## clean surface of Al2O3 in the amorphous phase, surface Al atom (bonded to 3 O, and to O of the adsorbate; 0.1 Å below the adsorbate-free surface's top heavy atom) beside reacted acetic acid (split into C2H3O2 (on Al) and H (on O)), θ = 0.90 nm⁻²
HSE06 ΔSCF on r2SCAN+rVV10 geometries results
remark: one small patch, and a learned potential made the glass; other products may be lower
EB(Al 2p3/2) − EB(substrate Al 2p3/2): -0.17 eV